{"formula": "Fe4Co5", "sg": "I4/mmm", "xc": "r2SCAN", "shear modulus [GPa]": 111, "Young's modulus [GPa]": 281, "Poisson ratio (ν)": 0.26, "density [g cm⁻³]": 8.41, "K [GPa]": 196, "universal elastic anisotropy (A_U)": 0.54}
{"formula": "RbAu(IO3)4", "sg": "C2", "xc": "r2SCAN", "shear modulus [GPa]": 14.5, "Young's modulus [GPa]": 35.3, "Poisson ratio (ν)": 0.22, "density [g cm⁻³]": 5.42, "K [GPa]": 20.1, "universal elastic anisotropy (A_U)": 1.2}
{"formula": "O₁₂Ru₂Y₅", "sg": "C2/m", "xc": "r2SCAN", "shear modulus [GPa]": 79.4, "Young's modulus [GPa]": 206, "Poisson ratio (ν)": 0.30, "density [g cm⁻³]": 5.65, "K [GPa]": 172, "universal elastic anisotropy (A_U)": 0.35}
{"formula": "Gd2(C2O4)(HPO3)2·4H2O", "sg": "P-1", "xc": "r2SCAN", "shear modulus [GPa]": 22.8, "Young's modulus [GPa]": 58.4, "Poisson ratio (ν)": 0.28, "density [g cm⁻³]": 3.30, "K [GPa]": 37.6, "universal elastic anisotropy (A_U)": 2.3}
{"formula": "BaCaGa4", "sg": "Imm2", "xc": "r2SCAN", "shear modulus [GPa]": 33.9, "Young's modulus [GPa]": 81.5, "Poisson ratio (ν)": 0.20, "density [g cm⁻³]": 5.34, "K [GPa]": 45.2, "universal elastic anisotropy (A_U)": 0.22}
{"formula": "CeCs₂La₂Se₆", "sg": "C2/m", "xc": "r2SCAN+rVV10", "shear modulus [GPa]": 15.1, "Young's modulus [GPa]": 38.5, "Poisson ratio (ν)": 0.27, "density [g cm⁻³]": 4.64, "K [GPa]": 27.8, "universal elastic anisotropy (A_U)": 0.86}
{"formula": "LaTaNbGe2", "sg": "I-4m2", "xc": "r2SCAN", "shear modulus [GPa]": 55.8, "Young's modulus [GPa]": 145, "Poisson ratio (ν)": 0.30, "density [g cm⁻³]": 8.91, "K [GPa]": 122, "universal elastic anisotropy (A_U)": 4.8}
{"formula": "NH4Be2(BO3)F2", "sg": "R3", "xc": "r2SCAN+rVV10", "shear modulus [GPa]": 40.9, "Young's modulus [GPa]": 99.6, "Poisson ratio (ν)": 0.22, "density [g cm⁻³]": 2.06, "K [GPa]": 33.7, "universal elastic anisotropy (A_U)": 5.7}
{"formula": "As₂K₂Ni", "sg": "Cmcm", "xc": "r2SCAN+rVV10", "shear modulus [GPa]": 15.2, "Young's modulus [GPa]": 38.3, "Poisson ratio (ν)": 0.26, "density [g cm⁻³]": 3.71, "K [GPa]": 26.3, "universal elastic anisotropy (A_U)": 0.98}
{"formula": "Mg5Au3In", "sg": "P63/mcm", "xc": "r2SCAN", "shear modulus [GPa]": 17.7, "Young's modulus [GPa]": 49.0, "Poisson ratio (ν)": 0.39, "density [g cm⁻³]": 8.05, "K [GPa]": 71.6, "universal elastic anisotropy (A_U)": 2.2}
{"formula": "Au₃Rh₃Sc₂", "sg": "Pmmm", "xc": "r2SCAN", "shear modulus [GPa]": 72.8, "Young's modulus [GPa]": 192, "Poisson ratio (ν)": 0.32, "density [g cm⁻³]": 12.8, "K [GPa]": 173, "universal elastic anisotropy (A_U)": 0.43}
{"formula": "S₃SnTi", "sg": "Pnma", "xc": "r2SCAN+rVV10", "shear modulus [GPa]": 22.8, "Young's modulus [GPa]": 56.4, "Poisson ratio (ν)": 0.24, "density [g cm⁻³]": 4.06, "K [GPa]": 33.4, "universal elastic anisotropy (A_U)": 1.2}
{"formula": "AgCa₃Mg₅", "sg": "P6̄2m", "xc": "r2SCAN", "shear modulus [GPa]": 13.0, "Young's modulus [GPa]": 34.2, "Poisson ratio (ν)": 0.32, "density [g cm⁻³]": 2.31, "K [GPa]": 31.9, "universal elastic anisotropy (A_U)": 3.5}
{"formula": "TaRu2Rh", "sg": "P4/mmm", "xc": "r2SCAN", "shear modulus [GPa]": 147, "Young's modulus [GPa]": 377, "Poisson ratio (ν)": 0.29, "density [g cm⁻³]": 13.9, "K [GPa]": 296, "universal elastic anisotropy (A_U)": 0.84}
{"formula": "K2Mg2TeO6", "sg": "C2/m", "xc": "r2SCAN", "shear modulus [GPa]": 47.0, "Young's modulus [GPa]": 118, "Poisson ratio (ν)": 0.26, "density [g cm⁻³]": 3.83, "K [GPa]": 79.6, "universal elastic anisotropy (A_U)": 1.4}
{"formula": "PdPt2Bi4", "sg": "C2/m", "xc": "r2SCAN+rVV10", "shear modulus [GPa]": 26.8, "Young's modulus [GPa]": 72.4, "Poisson ratio (ν)": 0.35, "density [g cm⁻³]": 12.9, "K [GPa]": 79.7, "universal elastic anisotropy (A_U)": 0.57}